Computed values

With PBEsol on r2SCAN geometries, we obtain for Ta substituted at the Zr position in non-crystalline Ni₅₀Zr₅₀ (mean across local environments, one per site) (remark: the same calculation in r2SCAN missed its lab check; a learned potential made the glass; only 1 site gave a value; sites were chosen for an easy hop of the host's atom) a difference in vacancy-mediated diffusion activation energy from Zr self-diffusion, taken as barrier difference less vacancy binding energy of 0.56 eV.
Calculations on Nb on Zr's site in amorphous Cu50Zr50 (mean over sites) with r2SCAN meta-GGA (remark: this method missed its lab check; a learned potential made the glass; only 1 site gave a value; sites were chosen for an easy hop of the host's atom) yield a difference in vacancy-mediated diffusion activation energy from Zr self-diffusion, taken as barrier difference less vacancy binding energy of 0.59 eV.
With RPBE on r2SCAN geometries, we obtain for Ag substituted at the Zr position in non-crystalline Ni₅₀Zr₅₀ (mean across local environments, one per site) (remark: the same calculation in r2SCAN missed its lab check; a learned potential made the glass; only 1 site gave a value; sites were chosen for an easy hop of the host's atom) a difference in vacancy-mediated diffusion activation energy from Zr self-diffusion, taken as barrier difference less vacancy binding energy of 0.31 eV.